Calculated properties

α-HgS, fluorine on the sulfur site (FS), in the growth that favours it most by r²SCAN+rVV10 with HSE06 band edges => defect formation enthalpy with the Fermi energy at midgap 0.75 eV
Mg2Ti3O8 (space group P63mc), Mg on Ti's site, in the growth that favours it most by r²SCAN with HSE06 band edges (remark: further charges may be stable) => defect formation enthalpy with the Fermi energy at midgap 1.46 eV
Lu6O12W (space group R-3, #148), fluorine on the oxygen site (FO), site 18f at 0.03 0.22 0.4, in the growth that favours it most by r²SCAN with HSE06 band edges => defect formation enthalpy with the Fermi energy at midgap -0.64 eV
S4Sc2Zn thiospinel, scandium-on-zinc antisite defect (ScZn), in the growth that favours it most by r²SCAN with HSE06 band edges => defect formation enthalpy with the Fermi energy at midgap -0.40 eV
ordered Mg0.5Zn0.5S (space group P-4m2, #115), aluminum on the magnesium site (AlMg), in the growth that favours it most by r²SCAN with HSE06 band edges => defect formation enthalpy with the Fermi energy at midgap -0.61 eV
LaSeF (space group P63/mmc), interstitial Se, in the growth that favours it most by r²SCAN with HSE06 band edges (remark: further charges may be stable) => defect formation enthalpy with the Fermi energy at midgap 2.42 eV
Ga2S3 (space group Imm2, #44), gallium-on-sulfur antisite defect (GaS), site 4d at 0 0.33 0.24, in the growth that favours it most by r²SCAN with HSE06 band edges (remark: further charges may be stable) => defect formation enthalpy with the Fermi energy at midgap 2.64 eV
AgInTe2 (space group I-42d), Ho on Ag's site, in the growth that favours it most by r²SCAN+rVV10 with HSE06 band edges (remark: further charges may be stable) => defect formation enthalpy with the Fermi energy at midgap 1.70 eV